DFT results

Ru/Si-terminated CsCl-type RuSi(110) precovered with 7.2 Cl per nm², with SiHI$_{2}$ adsorbed, slab area 0.97 × 10⁻¹⁴ cm² per cell by rev-vdW-DF2 (remark: the layer rearranges into a higher form than its reference, and a lower one may exist) → shortest bond from adsorbate I to surface Ru 2.74 Å, shortest bond from adsorbate Si to surface Ru 2.41 Å, longest I-Si bond length within the adsorbate 2.62 Å, Si-H bond length within the adsorbate 1.48 Å